Relaxed structures from a DFT study of N on C's site next to O on C's site in C (Fd-3m)

They can include metastable forms, forms that only their symmetry keeps from distorting, and reference structures, such as a clean host or a free molecule. Many lattices were held, and may come from another functional. Learned potentials proposed many of the starting structures, and made any amorphous part.

A supercell with the defect (94 C, 1 N and 1 O atoms, net moment 1 μB), relaxed in r2SCAN:
96
Lattice="-7.1196 3.5598 3.5598 -7.1196 -5.3397 1.7799 0 1.7799 8.8994" pbc="T T T"
C -4.006 -2.221 1.334
C -2.225 -0.454 1.33
C -6.676 -4.894 2.233
C -4.898 -3.103 2.237
C -3.122 -1.334 2.221
C -1.345 0.439 2.216
C -4.892 0.485 2.188
C -7.557 -4.008 3.12
C -5.779 -2.219 3.12
C -7.553 -0.436 3.11
C -4.002 -0.434 3.102
C -2.203 1.335 3.13
C -5.777 1.351 3.099
C -10.187 -3.11 4.032
C -6.671 -3.123 4.02
C -8.438 -1.331 4.01
C -4.899 -1.335 4.005
C -6.668 0.446 3.994
C -3.115 0.448 4.004
C -8.464 2.221 4.009
C -4.893 2.227 4.001
C -11.12 -2.225 4.894
C -7.553 -2.23 4.903
C -5.781 -0.453 4.887
C -9.34 -0.446 4.893
C -2.23 -0.449 4.891
C -7.564 1.329 4.884
C -4.007 1.332 4.891
C -5.784 3.111 4.893
C -8.442 -3.125 5.797
C -10.236 -1.337 5.785
C -6.668 -1.346 5.787
C -8.456 0.44 5.78
C -4.9 0.43 5.771
C -1.341 0.444 5.784
C -6.683 2.215 5.771
C -3.128 2.221 5.792
C -5.788 1.306 6.646
C -7.592 3.108 6.646
C -7.553 -4.023 6.685
C -9.346 -2.229 6.679
C -5.778 -2.24 6.69
C -7.564 -0.455 6.669
C -11.126 -0.446 6.678
C -4.007 -0.448 6.672
C -9.353 1.33 6.67
C -2.23 1.335 6.675
C -6.688 -3.109 7.581
C -12.018 -1.34 7.569
C -8.464 -1.331 7.561
C -4.893 -1.34 7.567
C -10.242 0.44 7.566
C -6.684 0.43 7.556
C -3.128 0.452 7.562
C -8.473 2.215 7.556
C -4.956 2.208 7.551
C -6.702 3.949 7.551
N -5.965 2.948 8.293
C -7.582 -2.208 8.45
C -9.345 -0.451 8.445
C -7.594 1.305 8.448
C -11.142 -2.223 8.469
C -12.897 -0.475 8.477
C -5.785 -0.447 8.451
C -11.121 1.323 8.465
C -4.023 1.349 8.457
C -0.462 1.331 8.471
C -8.458 -3.115 9.345
C -10.212 -1.341 9.335
C -6.677 -1.328 9.346
C -8.465 0.434 9.339
C -4.898 0.449 9.34
C -10.235 2.223 9.348
C -6.702 2.208 9.292
C -3.093 2.216 9.34
C -12.011 0.408 9.384
C -9.324 -2.229 10.23
C -7.558 -0.44 10.231
C -9.322 1.351 10.234
C -5.778 1.357 10.205
C -7.552 3.126 10.217
C -3.888 3.133 10.238
C -5.779 -2.202 10.256
C -11.006 -0.44 10.251
C -8.438 -1.333 11.127
C -10.185 0.474 11.129
C -6.671 0.458 11.117
C -8.44 2.238 11.115
C -6.687 4.022 11.13
O -11.638 -1.271 11.185
C -9.309 -0.434 12.024
C -11.12 1.335 12.014
C -9.346 3.121 12.011
C -13.06 -0.287 12.171
C -12.029 0.465 12.924
C -10.236 2.225 12.903

A supercell with the defect (94 C, 1 N and 1 O atoms, net moment 1 μB), relaxed in HSE06:
96
Lattice="-7.1196 3.5598 3.5598 -7.1196 -5.3397 1.7799 0 1.7799 8.8994" pbc="T T T"
C -4.007 -2.221 1.334
C -2.225 -0.454 1.33
C -6.676 -4.894 2.232
C -4.897 -3.103 2.237
C -3.122 -1.334 2.221
C -1.345 0.44 2.216
C -4.891 0.485 2.187
C -7.558 -4.008 3.12
C -5.78 -2.219 3.12
C -7.553 -0.436 3.11
C -4.002 -0.433 3.102
C -2.203 1.334 3.129
C -5.778 1.351 3.1
C -10.186 -3.109 4.032
C -6.67 -3.123 4.02
C -8.437 -1.331 4.01
C -4.898 -1.335 4.005
C -6.668 0.446 3.994
C -3.115 0.448 4.003
C -8.464 2.221 4.009
C -4.893 2.227 4.001
C -11.12 -2.224 4.894
C -7.553 -2.23 4.903
C -5.781 -0.452 4.887
C -9.34 -0.446 4.894
C -2.23 -0.449 4.891
C -7.564 1.329 4.885
C -4.007 1.332 4.891
C -5.785 3.111 4.893
C -8.441 -3.125 5.797
C -10.236 -1.337 5.785
C -6.668 -1.346 5.787
C -8.456 0.44 5.781
C -4.899 0.43 5.771
C -1.341 0.443 5.784
C -6.683 2.215 5.771
C -3.128 2.221 5.792
C -5.789 1.306 6.646
C -7.593 3.107 6.646
C -7.553 -4.023 6.685
C -9.346 -2.229 6.679
C -5.778 -2.24 6.69
C -7.564 -0.455 6.669
C -11.126 -0.446 6.678
C -4.007 -0.448 6.672
C -9.353 1.33 6.67
C -2.23 1.335 6.675
C -6.69 -3.108 7.58
C -12.018 -1.34 7.569
C -8.464 -1.331 7.561
C -4.893 -1.34 7.567
C -10.241 0.44 7.566
C -6.684 0.43 7.556
C -3.127 0.452 7.562
C -8.473 2.215 7.556
C -4.956 2.208 7.55
C -6.701 3.948 7.551
N -5.966 2.947 8.291
C -7.583 -2.207 8.45
C -9.346 -0.451 8.445
C -7.594 1.305 8.447
C -11.142 -2.224 8.469
C -12.897 -0.475 8.477
C -5.785 -0.447 8.451
C -11.122 1.322 8.466
C -4.023 1.349 8.456
C -0.462 1.331 8.471
C -8.457 -3.115 9.345
C -10.211 -1.342 9.335
C -6.676 -1.328 9.346
C -8.465 0.434 9.34
C -4.898 0.448 9.34
C -10.234 2.223 9.348
C -6.702 2.208 9.29
C -3.092 2.216 9.339
C -12.01 0.407 9.385
C -9.324 -2.23 10.229
C -7.558 -0.44 10.231
C -9.322 1.351 10.234
C -5.779 1.357 10.205
C -7.553 3.126 10.217
C -3.889 3.136 10.235
C -5.779 -2.202 10.257
C -11.007 -0.443 10.254
C -8.438 -1.333 11.127
C -10.185 0.474 11.13
C -6.671 0.459 11.117
C -8.44 2.237 11.115
C -6.689 4.021 11.132
O -11.632 -1.271 11.185
C -9.309 -0.434 12.024
C -11.12 1.335 12.014
C -9.346 3.12 12.01
C -13.062 -0.285 12.173
C -12.028 0.466 12.925
C -10.236 2.225 12.903

A supercell with the defect (94 C, 1 N and 1 O atoms, net moment 1 μB), relaxed in PBEsol:
96
Lattice="-7.1196 3.5598 3.5598 -7.1196 -5.3397 1.7799 0 1.7799 8.8994" pbc="T T T"
C -4.006 -2.221 1.334
C -2.226 -0.453 1.33
C -6.676 -4.894 2.232
C -4.897 -3.103 2.237
C -3.122 -1.334 2.221
C -1.345 0.44 2.215
C -4.892 0.484 2.189
C -7.558 -4.008 3.12
C -5.78 -2.22 3.12
C -7.553 -0.436 3.11
C -4.002 -0.434 3.103
C -5.777 1.35 3.101
C -2.203 1.334 3.13
C -10.187 -3.109 4.033
C -6.671 -3.123 4.02
C -8.438 -1.33 4.01
C -4.899 -1.335 4.005
C -6.668 0.447 3.995
C -3.115 0.448 4.004
C -8.464 2.221 4.009
C -4.893 2.227 4.001
C -11.12 -2.224 4.894
C -7.553 -2.23 4.903
C -5.781 -0.453 4.887
C -9.34 -0.446 4.894
C -2.23 -0.449 4.891
C -7.564 1.329 4.885
C -4.007 1.332 4.892
C -5.784 3.111 4.893
C -8.441 -3.125 5.797
C -10.236 -1.337 5.785
C -6.668 -1.346 5.787
C -8.456 0.44 5.781
C -4.899 0.43 5.771
C -1.34 0.444 5.784
C -6.683 2.215 5.771
C -3.127 2.221 5.793
C -5.788 1.306 6.646
C -7.592 3.107 6.646
C -7.552 -4.023 6.685
C -9.346 -2.229 6.68
C -5.777 -2.239 6.689
C -7.564 -0.455 6.669
C -11.126 -0.446 6.678
C -4.007 -0.448 6.672
C -9.353 1.33 6.67
C -2.229 1.335 6.675
C -6.686 -3.11 7.58
C -12.018 -1.34 7.569
C -8.464 -1.331 7.561
C -4.893 -1.339 7.567
C -10.242 0.44 7.566
C -6.684 0.43 7.556
C -3.127 0.452 7.562
C -8.473 2.215 7.556
C -4.956 2.209 7.551
C -6.701 3.95 7.551
N -5.965 2.946 8.291
C -7.581 -2.208 8.45
C -9.346 -0.451 8.446
C -7.594 1.304 8.447
C -11.142 -2.224 8.469
C -12.897 -0.474 8.477
C -5.785 -0.447 8.451
C -11.122 1.323 8.465
C -4.023 1.349 8.456
C -0.46 1.331 8.47
C -8.457 -3.115 9.345
C -10.214 -1.342 9.336
C -6.676 -1.329 9.346
C -8.466 0.434 9.34
C -4.898 0.448 9.34
C -10.234 2.224 9.348
C -6.701 2.209 9.292
C -3.095 2.217 9.339
C -12.011 0.409 9.383
C -9.325 -2.229 10.23
C -7.558 -0.44 10.231
C -9.322 1.351 10.234
C -5.778 1.357 10.206
C -7.551 3.126 10.217
C -3.891 3.132 10.24
C -5.779 -2.203 10.256
C -11.009 -0.438 10.251
C -8.439 -1.333 11.127
C -10.185 0.474 11.13
C -6.671 0.458 11.117
C -8.44 2.238 11.115
C -6.685 4.021 11.129
O -11.649 -1.267 11.188
C -9.31 -0.435 12.024
C -11.119 1.335 12.014
C -9.346 3.121 12.01
C -13.054 -0.291 12.168
C -12.027 0.465 12.924
C -10.235 2.225 12.903

A supercell with the defect (94 C, 1 N and 1 O atoms, net moment 1 μB), relaxed in RPBE:
96
Lattice="-7.1196 3.5598 3.5598 -7.1196 -5.3397 1.7799 0 1.7799 8.8994" pbc="T T T"
C -4.006 -2.221 1.334
C -2.226 -0.454 1.33
C -6.676 -4.894 2.232
C -4.897 -3.103 2.237
C -3.122 -1.334 2.221
C -1.345 0.44 2.215
C -4.892 0.483 2.189
C -7.558 -4.008 3.12
C -5.78 -2.22 3.12
C -7.553 -0.436 3.11
C -4.002 -0.434 3.103
C -5.777 1.35 3.1
C -2.203 1.334 3.13
C -10.187 -3.109 4.033
C -6.671 -3.123 4.019
C -8.437 -1.33 4.01
C -4.898 -1.335 4.005
C -6.668 0.447 3.995
C -3.115 0.447 4.004
C -8.464 2.221 4.009
C -4.893 2.227 4.001
C -11.12 -2.224 4.894
C -7.553 -2.23 4.903
C -5.781 -0.453 4.887
C -9.34 -0.446 4.894
C -2.23 -0.449 4.891
C -7.564 1.329 4.885
C -4.006 1.332 4.891
C -5.784 3.111 4.893
C -8.441 -3.125 5.797
C -10.236 -1.337 5.785
C -6.668 -1.346 5.787
C -8.456 0.44 5.781
C -4.899 0.43 5.771
C -1.34 0.443 5.784
C -6.683 2.215 5.771
C -3.127 2.221 5.792
C -5.788 1.306 6.645
C -7.592 3.107 6.646
C -7.552 -4.023 6.685
C -9.346 -2.229 6.679
C -5.777 -2.239 6.689
C -7.564 -0.455 6.669
C -11.126 -0.446 6.678
C -4.006 -0.448 6.672
C -9.353 1.33 6.67
C -2.229 1.335 6.675
C -4.954 2.208 7.55
C -6.687 -3.11 7.58
C -12.017 -1.34 7.569
C -8.464 -1.331 7.561
C -4.893 -1.34 7.567
C -10.242 0.44 7.566
C -6.684 0.43 7.556
C -3.127 0.452 7.562
C -8.473 2.215 7.556
C -6.701 3.951 7.55
N -5.964 2.948 8.292
C -7.581 -2.208 8.45
C -9.346 -0.451 8.445
C -7.594 1.304 8.447
C -11.142 -2.224 8.469
C -12.897 -0.473 8.477
C -5.785 -0.447 8.451
C -11.122 1.323 8.465
C -4.022 1.349 8.456
C -0.461 1.331 8.471
C -8.457 -3.115 9.345
C -10.213 -1.342 9.335
C -6.676 -1.329 9.346
C -8.465 0.434 9.34
C -4.898 0.448 9.34
C -10.234 2.224 9.348
C -6.702 2.208 9.293
C -3.094 2.216 9.339
C -12.01 0.409 9.383
C -9.325 -2.229 10.23
C -11.008 -0.436 10.249
C -7.558 -0.44 10.231
C -9.322 1.351 10.234
C -5.778 1.356 10.207
C -7.552 3.126 10.217
C -3.89 3.13 10.241
C -5.779 -2.202 10.256
C -8.439 -1.333 11.127
C -10.185 0.474 11.13
C -6.671 0.458 11.117
C -8.44 2.238 11.115
C -6.686 4.021 11.13
O -11.653 -1.267 11.188
C -9.31 -0.435 12.024
C -11.119 1.335 12.014
C -9.346 3.121 12.01
C -13.057 -0.289 12.17
C -12.027 0.465 12.924
C -10.235 2.225 12.903
